Calculated properties

EuIrPt (Imma) was studied in DFT-r2SCAN, where its atomic volume equals 18.8 Å^3/atom.